## GeTaO3 (space group C2)
r2SCAN results
volume: 15.7 Å^3/atom

## Ni6Rh3TaV2 (space group C2/m)
PBEsol results
volume: 12.0 Å^3/atom